Simulation summary

α-LiAlO2 (R-3m) by DFT-PBE -> formation enthalpy -2.7 eV/atom; vs expt.: LiAlO2 (phase not stated): formation enthalpy = -1188.7 kJ/mol, or -3.0799 eV/atom (298 K)
Mo2S3Se (P3m1), P substituting for S (site 1 of 3), 1 in 12 by PBE+D3(BJ) -> substitutional energy 1.6 eV